Simulation summary

hybrid DFT (HSE06) run on rhombohedral Pb₅Sn₃ (space group R3m, No. 160) finished: computed VBM–CBM gap = 0.00 eV
DFT (r2SCAN) run on orthorhombic Ti₂AgAl₃ (space group Cmmm, No. 65), biaxial ε∥ = -0.75%, (010) plane finished: unit cell dimension a = 3.924 angstrom, b lattice parameter = 12.48 angstrom, unit-cell parameter c = 3.892 angstrom, mass per unit volume = 4.957 g/cm³, avg. NN distance rNN = 2.764 angstrom, minimum first-shell distance around Ag = 2.763 angstrom